Calculated properties

[HSE06//r²SCAN+rVV10] α-cristobalite SiO2(101) with 4.9 single silanols per nm², after replacing 3.7 OH per nm² by F, 1.63 nm² cell: E_VBM − E_vac of the slab = -9.76 eV, conduction band edge position of the slab vs. vacuum = -1.75 eV
[r²SCAN + Boltzmann transport with a constant mean free path] Ga3Ta5 [I4/mcm], r2SCAN structure (remark: this method missed its lab check; so anisotropic that a polycrystal's value can lie far from the mean): ordinary R_H at 295 K (H ∥ a, low-field limit, negative if electron-like) = 6.34 ×10⁻¹⁰ m³/C, ordinary part of the weak-field Hall coefficient at 295 K for H//c (R_H < 0 if electron-like) = 2.99 ×10⁻¹⁰ m³/C, orientation-averaged normal Hall coefficient at 295 K (low field, negative for n-type conduction) = 5.22 ×10⁻¹⁰ m³/C
[RPBE ΔSCF on r²SCAN+rVV10 geometries] uncovered (0001) face of ruthenium, Hf atom (bonded to 4 Cl, and to 2 Ru of the surface) of intact adsorbed HfCl4, coverage 0.99 per nm² (remark: its lab check passed, but had no case like this; its calibration, in a metal, may not carry over; less sure for a transition metal in a compound): Hf 4f7/2 binding energy (referenced to the Fermi level, calibrated to one measured line) = 15.44 eV
[rev-vdW-DF2//r²SCAN+rVV10] bare Cu(111), reaction Zr(NMe2)4 → Zr(NMe2)3* + NMe2* (Zr(NMe2)4 = tetrakis(dimethylamido)zirconium) at a full inhibitor layer of acetylacetone (enol) (bound by Hacac → C5H7O2* + ½ H2; 2.7 per nm²), less one molecule per cell,, 1.48 nm² cell (remark: not checked against measurements; the inhibitors move aside, over an unknown barrier): energy of the transition state with respect to the separated reactants = -0.09 eV, activation barrier from the adsorbed state = 0.48 eV, change in transition-state energy due to the inhibitor (inhibited − uninhibited, most favorable site on each) = 0.77 eV, energy of the adsorbed products relative to the separated reactants = -0.28 eV
[LAK on r²SCAN geometries] amorphous In-Ga-Zn-O (In:Ga:Zn = 1:3:6), O atom (bonded to 1 Ga and 3 Zn; 2.94 Å from the defect) at an O vacancy holding one H (charge -1; as H on metal; the missing O was bonded to 1 Ga and 2 Zn; nearest metals Ga at 1.5 Å, Zn at 1.7 Å, Zn at 1.8 Å, Zn at 2.7 Å and Ga at 3.3 Å) (remark: such values missed their lab check; a learned potential made the glass; metals trap two of the electrons, and in HSE06 such forms are almost never as stable as charge +1): ¹⁷O quadrupolar coupling constant C_Q = -2.30 MHz
[LAK on r²SCAN geometries] a-Ga-Zn-O (cation ratio Ga:Zn = 1:5), O atom (neighbours Zn at 1.83 Å (which has 3 O), Zn at 1.89 Å (4 O), Zn at 1.94 Å (4 O), Zn at 2.25 Å (5 O); 2.66 Å from the defect) at interstitial H (charge 0; as H on metal; nearest metals Zn at 1.7 Å, Zn at 1.8 Å, Zn at 3.0 Å, Zn at 3.1 Å and Zn at 3.3 Å) (remark: a learned potential made the glass; this form is never the stable one in HSE06): s contribution to the local spin moment in the PAW sphere = 0.003 electrons, α minus β p-electron population in the atom's PAW sphere = 0.131 electrons
[a collision-limit estimate on ωB97M(2)//PBE0-D3(BJ)] gas-phase reaction BBr3(PMe3) → BBr3 + PMe3 (remark: not checked against measurements): upper bound on log10(k∞/s⁻¹) at 200 °C = 2.4, upper bound on log10(k∞/s⁻¹) at 300 °C = 5.3, upper bound on log10(k∞/s⁻¹) at 400 °C = 7.3
[r²SCAN molecular dynamics] hafnium dioxide, Hf PKA, monoclinic baddeleyite structure, axes a < b < c, β = 99°, bonded to 7 O, 192-atom cell at 0 K, kicked along [1 0.27 -0.19], 39° from pointing at a bonded neighbour, on a line that passes 0.9 Å from the O atom 4.3 Å ahead, one trajectory after a recoil of 11.9 eV (remark: may be off, as a trajectory didn't conserve energy well): kinetic energy of the primary knock-on atom at 8.04 fs = 10.84 eV, kinetic energy of the primary knock-on atom at 14.78 fs = 8.67 eV, kinetic energy of the primary knock-on atom at 18.45 fs = 7.48 eV, kinetic energy of the primary knock-on atom at 29.7 fs = 4.73 eV, kinetic energy of the primary knock-on atom at 40.95 fs = 2.59 eV, kinetic energy of the primary knock-on atom at 63.45 fs = 1.04 eV
[scalar-relativistic MP2] isolated system of one neutral yttrium atom and one neutral lutetium atom, lowest electronic state found, relative to the separate atoms (remark: not checked against measurements; less sure, as one determinant describes the pair poorly): interaction energy at a separation of 0.5 Å = 3230.6 eV, interaction energy at a separation of 2.6 Å = -0.322 eV
[rev-vdW-DF2//r²SCAN+rVV10] (111) surface of CaF2, ligand transfer F* + Si(CH3)4 → CH3* + SiF(CH3)3, which hands CH3 to a top Ca atom (originally bonded to 7 F), 1.52 nm² cell (remark: not checked against measurements): reactant adsorption energy before reaction (negative means binding) = -0.27 eV, overall reaction energy, separated reactants to separated products = 1.55 eV, energy change from the separated reactants to the products as adsorbed, desorption not included = 1.19 eV, product desorption energy = 0.36 eV
[HSE06 hybrid DFT] theta-aluminium oxide [C2/m], nitrogen at the oxygen position, in its lowest form at each charge (remark: the supercell may bias an open shell's anisotropy; not checked against measurements): minimum principal component of the elastic dipole tensor for q = 0 (positive = expansive) = 0.6 eV, intermediate principal elastic dipole component, charge 0 (sign convention: positive = expansive) = 4.0 eV, largest eigenvalue of the defect force-dipole tensor at charge 0 (positive when the defect expands the lattice) = 4.6 eV
[r²SCAN-D4//ωB97X-D3(BJ)] the gas-phase dissociative ionization e⁻ + GaH(OMe) → Ga(OMe) + H⁺ + 2 e⁻ (remark: not checked against measurements): E_th (thermochemical, 0 K) = 14.80 eV
[HSE06 on r²SCAN+rVV10 geometries] 5-layer stack of BN in Ab Bc Ca Ab Ba stacking, sites lettered from the bottom, anions in capitals (remark: not checked against measurements): energy of the valence band top at K measured from the vacuum level above = -6.274 eV, share of the VBM partial charge density in layer 1 from the bottom = 100 %, share of the VBM partial charge density in layer 2 from the bottom = 0.00 %, share of the VBM partial charge density in layer 3 from the bottom = 0.00 %, share of the VBM partial charge density in layer 4 from the bottom = 0.00 %, share of the VBM partial charge density in layer 5 from the bottom = 0.00 %
[DFT-LDA] TiO2 in the rutile structure with Al on 2 of the Ti sites and 1 O site left vacant in 16 formula units, lowest arrangement found, (110) film at -2% biaxial strain, space group Fmm2 (remark: not checked against measurements; the rutile cell can't hold a distortion that may lower it; for one orientation of the dopants): strain-induced energy change ΔE from the zero-stress state = 42.6 meV per formula unit, average in-plane normal stress (positive in tension) = -11.5 GPa
[HSE06 on r²SCAN geometries] amorphous In-Ga-Zn-O (In:Ga:Zn = 1:1:2), Ga atom (bonded to 4 O; 2.88 Å from the defect) at interstitial H (charge -1; as H on metal; nearest metals Zn at 1.7 Å, In at 1.9 Å, Ga at 2.9 Å, Zn at 3.4 Å and Zn at 3.5 Å) (remark: such values missed their lab check; a learned potential made the glass; usually not the lowest form at this charge): ⁷¹Ga NMR quadrupolar coupling parameter C_Q = -22.6 MHz
[ωB97X-D3(BJ)] gaseous P2, name: diphosphorus: E_ZPE = 0.054 eV, vibrational frequency (harmonic) = 879 cm⁻¹
[ωB97M-V//ωB97X-D3(BJ)] gas-phase HfF(OH)3 fragmentation yielding HfF(OH)2 and OH (remark: not checked against measurements): BDE at 0 K = 5.72 eV
[r²SCAN+rVV10] clean Si(111)-2×2 with adatoms, reaction SiH3CH3(g) → SiH3* + CH3* (dissociative adsorption; SiH3 goes to the Si rest atom and CH3 to the Si adatom) at an adatom and the nearest rest atom (bare Si and bare Si), 1.54 nm² cell: Si-Si distance at the transition state (a bond that the reaction forms) = 2.74 Å, TS bond length of the new C-Si bond = 2.34 Å, saddle-point distance R(Si···C) of the bond broken in the reaction = 2.12 Å, TS imaginary frequency (lower bound) = 377 cm⁻¹
[B2GP-PLYP-D3(BJ)//ωB97X-D3(BJ)] ionizing electron collision that splits a free MnH molecule to give H + Mn⁺ + 2e (remark: not checked against measurements; a ground state's spin is unsure): E_th (thermochemical, 0 K) = 8.80 eV
[r2SCAN meta-GGA] amorphous In-Ga-Zn-O (In:Ga:Zn = 3:1:1), In atom (neighbours O at 2.08, 2.14, 2.21, 2.23, 2.26 and 2.35 Å; nearest metal Zn at 3.11 Å; 5.01 Å from the defect) at an O vacancy holding one H (charge 0; as H on metal; the missing O was bonded to 4 In; nearest metals In at 2.1 Å, In at 2.1 Å, In at 2.6 Å, In at 2.6 Å and In at 2.9 Å) (remark: not checked against measurements; a learned potential made the glass; it may ionize in a larger cell; this method's Ga and In couplings were 30 to 70% too small in two measured radicals; the isotropic part lacks core polarization; this form is never the stable one in HSE06): ¹¹⁵In Fermi contact hyperfine coupling = 163 MHz, smallest-magnitude principal value of the ¹¹⁵In hyperfine tensor = 161 MHz, middle eigenvalue of the In-115 hyperfine matrix (ordered by magnitude) = 161 MHz, ¹¹⁵In hyperfine coupling tensor principal component (largest in magnitude) = 167 MHz
[HSE06 hybrid DFT] interface model 2 of SiO2 on Si(110), Si dangling bond (backed by three Si, a centre of the Pb family) near the interface, 1.2 Å into the Si from interface 1 (remark: one site in one model; this method failed its lab check): vertical transition level relative to the Si valence band maximum, q = 0 → -1 = 1.31 eV, Franck-Condon relaxation energy in charge state -1 after the vertical transition from 0 = 0.32 eV, vertical transition level relative to the Si valence band maximum, q = -1 → 0 = 0.60 eV, Franck-Condon relaxation energy in charge state 0 after the vertical transition from -1 = 0.39 eV, configuration coordinate displacement ΔQ for the 0/-1 transition = 2.6 amu^½ Å
[r²SCAN+rVV10] β-Si3N4(0001) (NH2: 6.0 nm⁻², NH: 6.0 nm⁻²), band of the C-H stretch of CH2 bonded to C and N (the lower in wavenumber of 2 such; 4 modes per cell) at the reacting site after the step N-H* + Hf(NEtMe)4 → N-Hf(NEtMe)3* + HNEtMe, 1.5 nm² cell (remark: the product may have lower forms): mean length of the bonds involved in the stretch = 1.108 Å, Cartesian force constant of the bonded pair projected onto the bond axis = 25.5 eV/Å², share of the assigned vibration in the band = 79 %
[GGA-PBEsol] molybdenum hemicarbide [Pbcn], r2SCAN structure, axes a < c < b: average carrier speed at the Fermi level = 4.46 ×10⁵ m/s
[PBEsol on HSE06 geometries] aluminium nitride, silicon at the nitrogen position, charge 0, spin 1/2, about C1 symmetry: total aluminum spin population = 0.26 electrons, total nitrogen spin population = 0.31 electrons, total silicon spin population = 0.44 electrons